clean Si(001)-2×1, calculated in a cell of four dimers, reaction SiH4(g) → SiH3* + H* (dissociative adsorption) at the two atoms of one dimer (bare Si and bare Si), 1.18 nm² cell
functional: transition-state theory on RPBE//r²SCAN+rVV10
remark: r2SCAN+rVV10 missed its lab check on barriers
log10 of the number of barrier crossings per second per free site from the gas at 1 Torr, 400 °C: 0.2
log10 of the number of barrier crossings per second per free site from the gas at 1 Torr, 600 °C: 0.9
log10 of the number of barrier crossings per second per free site from the gas at 1 Torr, 800 °C: 1.3
log10 of the number of barrier crossings per second per free site from the gas at 1 Torr, 1000 °C: 1.7

Pca2₁ HfO2 with 3.12% Sr on cation sites, compensated by vacancies on 1.56% of O sites, stress-free, one quasi-random Hf31SrO63 cell, single domain, axis 1 the long one and 3 along the polarization as counted from fluorite
functional: LDA
remark: not checked against measurements
C11: 408 GPa
C22: 391 GPa
C33: 384 GPa
C23: 131 GPa
C13: 131 GPa
C12: 163 GPa

gaseous GeCl2(OH2)⁺, doublet, cation of: aquadichlorogermanium
functional: ωB97X-D3(BJ)
distance between the central Ge atom and a coordinating Cl atom: 2.094 Å
R_Ge–O: 2.012 Å
Cl–Ge–Cl interatomic angle: 118 degrees
bond angle ∠(Cl–Ge–O): 98 degrees

bare molybdenum(110), reaction Si(NCO)4 → Si(NCO)3* + NCO*, 1.12 nm² cell
functional: RPBE//r²SCAN+rVV10
remark: not checked against measurements
reaction energy with the products still adsorbed, referenced to the separated reactants: -1.66 eV

extra H atom at an interstitial site near the amorphous HfO2/amorphous Al2O3 interface, 0.3 Å into the amorphous Al2O3 from interface 2, bonded to 1 O at charge +1, bonded to 2 Hf at charge -1
functional: r2SCAN
remark: one site in one model; a metastable level in HSE06; its depth differs with its charge; the same calculation in HSE06 missed its lab check
E(+1/0) − EV, with EV of amorphous HfO2: 4.22 eV

gaseous Mo(OEt)⁻, quintet, anion of: ethoxomolybdenum
functional: ωB97X-D3(BJ)
R_Mo–O: 1.975 Å

bare (101)-oriented anatase TiO2 substrate, ordered monolayer of the alcohol C4H10O (R-OH → RO* + H*, R = butyl, H* on a surface anion), 3.45 molecules per nm², 2 per cell
functional: optB88-vdW on rev-vdW-DF2 geometries
remark: this kind of calculation missed its lab check; such changes were mostly too negative; protons moved, so the layer isn't quite the equation's product
change in work function after coating, taken as the vacuum-level step with band bending neglected: -1.73 eV

single platinum adatom on suspended monolayer TaS2 (1H polytype) without defects
functional: r²SCAN+rVV10 on rev-vdW-DF2 geometries
remark: this method missed its lab check; noisy, as this method makes the sheet falsely magnetic
E_ads at the most favorable site, referenced to the isolated atom, positive for binding: 3.95 eV
ETS (through-sheet penetration, free atom = 0): -1.28 eV

aqueous conversion of [Ce(C2HO4)(H2O)7]²⁺ (capped square antiprismatic, doublet, ligand bound by 2 carboxyl O, protonated at carboxyl O) to [Ce(C2HO4)(H2O)8]²⁺ (tricapped trigonal prismatic, doublet, ligand bound by 1 carboxyl O, protonated at carboxyl O), balanced by liquid water; ligand, in any protonation state: oxalate
functional: LC-ωPBE-D3(BJ)/SMD//B3LYP-D4 with no outer waters
remark: not checked against measurements
standard Gibbs energy change at 25 °C: 14.9 kJ mol⁻¹

(0001) face of beta-Si3N4 carrying 6.0 NH2 sites and 6.0 NH sites per nm², band of the scissor of NH2 bonded to Si (4 modes per cell) at the reacting site before the step N-H* + Hf(MeCp)2Me(OMe) → N-Hf(MeCp)2(OMe)* + CH4, 1.5 nm² cell
functional: rev-vdW-DF2
remark: such values missed their lab check in r2SCAN+rVV10
intensity-weighted mean harmonic frequency: 1480 cm^-1

Ru thermal ALD on the Ru(10-15) surface with Ru(acac)3 as the precursor and O2 as the co-reactant, doses: 10 Pa for 2 s then 100 Pa for 10 s, with 5 s purges, acac: acetylacetonate
functional: a mean-field microkinetic model on r²SCAN+rVV10//rev-vdW-DF2 (worse than guessing on published processes)
remark: this model missed its lab check; every site acts as a step edge in the model; the precursor already loosens a ligand as it lands; the model has no sink for the precursor's carbon, so any that stays limits growth; saturation is unsure, as dense layers rebuild the surface; self-limited growth
net Ru atom uptake per ALD cycle at 200 °C: 1.4 atoms/nm²
net Ru atom uptake per ALD cycle at 300 °C: 2.8 atoms/nm²
net Ru atom uptake per ALD cycle at 400 °C: 2.8 atoms/nm²

periodic (111) heterostructure of alternating SrTiO3 and BaTiO3 perovskite layers, 2 and 2 cation planes in turn, stress-free, space group Cm, pseudocubic axes a ≤ b ≤ c, single domain at 0 K and fixed strain
functional: LDA
remark: the same calculation in r2SCAN+rVV10 missed its lab check; the cell is polar, so this may be a frozen ferroelectric's response; omits the quantum motion that keeps real SrTiO3 non-polar
average static permittivity ⟨εs⟩: 220
out-of-plane static relative permittivity: 222
static dielectric constant ε0 in the a direction: 248
total (electronic + ionic) dielectric constant along b: 248
c-axis static dielectric constant: 163

O-vacancy defect in an a-In-Ga-O film composition of In:Ga = 1:1 (atomic), 180-atom sample no. 1
functional: r2SCAN
remark: a learned potential made the glass; not checked against measurements
arithmetic mean of the locally relaxed energies at all O sites, relative to the lowest-energy form found, at charge +2: 1.76 eV
energy standard deviation over every O site, q = +2, local relaxation only: 0.76 eV

bare (0001) surface of α-Al2O3, ordered monolayer of the phosphonic acid C6H7O3P (R-PO(OH)2 → RPO3H* + H*, R = phenyl, H* on a surface anion), 5.11 molecules per nm², 2 per cell
functional: BEEF-vdW on rev-vdW-DF2 geometries
remark: this kind of calculation missed its lab check; such changes were mostly too negative; protons moved, so the layer isn't quite the equation's product; includes a rearrangement of the surface
change in work function after coating, taken as the vacuum-level step with band bending neglected: -0.46 eV

wurtzite GaN with Sc on 16.7% of the cation sites, (0001) film at -3% biaxial strain, one quasi-random Ga40Sc8N48 cell, uniform polarization reversal through the layered hexagonal structure
functional: LDA
spontaneous polarization Ps (half the switched charge along c): 142.6 μC cm⁻²

neutral Li atom interacting with a neutral Na atom in vacuum, lowest electronic state found, relative to the separate atoms
functional: scalar-relativistic LDA
remark: not checked against measurements
E_int at R = 0.6 Å: 76.84 eV
E_int at R = 0.7 Å: 46.24 eV
E_int at R = 0.8 Å: 28.16 eV
E_int at R = 0.9 Å: 17.54 eV
E_int at R = 1 Å: 11.27 eV
E_int at R = 1.1 Å: 7.511 eV